[r2SCAN with a full core hole] amorphous InGaZnO4, O atom (of a hydroxyl; neighbours In at 2.15 Å (which has 6 O), In at 2.25 Å (6 O), In at 2.51 Å (6 O); H at 0.991 Å; 0.99 Å from the defect) at interstitial H (charge +1; as a hydroxyl; nearest metals In at 2.5 Å, In at 2.7 Å, Ga at 2.7 Å, Ga at 2.9 Å and In at 3.1 Å) (remark: such values missed their lab check; a learned potential made the glass): shift of the onset of the O K-edge absorption (relative to the same atom without the defect) = 2.20 eV, shift of the centroid of the O K-edge absorption (relative to the same atom without the defect) = 1.08 eV